First-principles data

| Crystal | Space group | Case | Method | Result |
|---|---|---|---|---|
| monoclinic hafnia | P21/c | nitrogen-aluminum pair (NO–AlHf), charge +3, at a 3-fold site of O, C1 symmetry | RPBE at r2SCAN's lattice | bond length N-O (the shortest at the defect) 1.314 Å; mean distance from Al to 3 O neighbours (for the defect's Al) 1.851 Å |
| HZO | Pc | strontium-nitrogen pair (SrHf–NO), polar orthorhombic phase, Hf and Zr in alternate (001) planes, charge 0, at a 3-fold site of O, C1 symmetry | HSE06 at r2SCAN's lattice | bond length N-O (at the defect) 1.371 Å |